InGa4As5 in R3m was studied in PBEsol, where its bulk modulus equals 65 GPa. Within PET-OMAD-S (machine-learned potential), Ga2AlP2Sb in Cm is found to have a bulk modulus of 68 GPa. TlGa3Al2N6 in No. 156 was studied in PBEsol, where its bulk modulus equals 173 GPa. Within PET-OMat-S (machine-learned potential), MgYZn2In in No. 119 is found to have a bulk modulus of 59 GPa. AgSbS in No. 31 was studied in PET-OMat-S (machine-learned potential), where its bulk modulus equals 56 GPa. K2YInO4 in P2/m was studied in PBEsol, where its bulk modulus equals 90 GPa. Within PET-OMat-S (machine-learned potential), InGa5P3As3 in No. 156 is found to have a bulk modulus of 63 GPa. Within PET-MAD-S 1.6 (machine-learned potential), Sc4Ga2N in No. 139 is found to have a bulk modulus of 82 GPa. Hf3ZrO in No. 221 was studied in LDA, where its bulk modulus equals 155 GPa. BaMg2Au2 in No. 139 was studied in PET-MAD-S 1.6 (machine-learned potential), where its bulk modulus equals 49 GPa. MgBe3Se4 in No. 215 was studied in PET-OMAD-S (machine-learned potential), where its bulk modulus equals 67 GPa. BaHfSe3 in No. 2 was studied in PBEsol, where its bulk modulus equals 36 GPa. Cr8AlIn in P-1 was studied in PBEsol (remark: not the ground state; doubtful: it relaxed to a cell whose proportions differ from the given one's by over 8%), where its bulk modulus equals 226 GPa. In3Sc2Os in P4/mmm was studied in SevenNet-0 (machine-learned potential) (remark: doubtful: the cell is unstable against strain in DFT), where its bulk modulus equals 62 GPa. Within PET-OMat-S (machine-learned potential), ZnMn4S2Te3 in No. 160 is found to have a bulk modulus of 37 GPa. Na2SnZrSe3S in No. 6 was studied in SevenNet-l3i5 (machine-learned potential), where its bulk modulus equals 34 GPa. SrTiPt2Al in I-4m2 was studied in MACE-MPA-0 (machine-learned potential), where its bulk modulus equals 83 GPa. In2Au3P5 in R3m was studied in MACE-MPA-0 (machine-learned potential), where its bulk modulus equals 61 GPa. CoGe2I6 in No. 12 was studied in rVV10, where its bulk modulus equals 20 GPa. Within PBEsol, LiRhTe2 in No. 164 is found to have a bulk modulus of 55 GPa. Within PET-OMat-S (machine-learned potential), ZnN6 in No. 5 is found to have a bulk modulus of 13 GPa. BeZnSi2P4 in I-4 was studied in PET-MAD-S 1.6 (machine-learned potential), where its bulk modulus equals 88 GPa. CsRb2I3 in No. 164 was studied in LDA, where its bulk modulus equals 16 GPa. Within PBEsol, Ti3Ni3In2Ga in No. 38 is found to have a bulk modulus of 143 GPa. ordered Mg0.75Cd0.25Se in No. 8 was studied in PET-OMAD-S (machine-learned potential), where its bulk modulus equals 46 GPa. Within PET-OMat-S (machine-learned potential), CsInTe2 in No. 119 is found to have a bulk modulus of 19 GPa. Ba4Ge3O10 in No. 139 was studied in PBEsol, where its bulk modulus equals 130 GPa. Zr4PdAu in No. 123 was studied in PBEsol, where its bulk modulus equals 134 GPa. Within PET-OMat-S (machine-learned potential), CoPt8 in No. 139 is found to have a bulk modulus of 226 GPa. Within PBEsol, silver zinc iodide in No. 82 is found to have a bulk modulus of 18 GPa. Within PBEsol, LuZr3 in No. 187 is found to have a bulk modulus of 83 GPa. Within LDA, ordered Ga0.75Al0.25As0.5Sb0.5 in No. 25 is found to have a bulk modulus of 64 GPa.